Simulation summary

compound & space group & system & theory & remark & result \\
\hline
BaSrHf2O6 (barium strontium hafnium oxide) & Fm-3m & -3.6% (001) biaxial strain & PBE & - & strain-induced change in total energy 50.46 meV/atom; average in-plane stress (tensile positive) -16.43 GPa \\
Sb2OTe2 & - & sheet, -0.75% biaxial strain in its plane & PBE & - & effective mass of electrons 0.81 m0 \\
HfTi2V2N5 & R-3m & +1.6% uniaxial strain along [0001], other dimensions held & r2SCAN & - & density of states within about 0.2 eV of the Fermi energy 0.502 states/eV per atom; strain-induced change in total energy 3.564 meV/atom; uniaxial stress (tension positive) 7.667 GPa \\
Be15Cr6Cu8 & Fm-3m & - & PBE & - & maximum local spin moment 0.000 μB \\
InBNAs & P3m1 & - & LDA & - & volume per atom 16 A^3/atom \\
Ti4VCN4 & R3m & +1.5% (0001) biaxial strain & SevenNet-l3i5 (machine-learned potential) & - & strain-induced change in total energy 5.659 meV/atom; average in-plane stress (tensile positive) 6.289 GPa \\
Fe3Ni5Zn2 intermetallic & P4/mmm & - & PET-OMat-S (machine-learned potential) & - & bulk modulus B 161 GPa \\
ScInSe2Te & R3m & - & PBE+D3(BJ) & doubtful: the gap is so narrow that the bands may be inverted & effective mass of electrons 0.40 m0 \\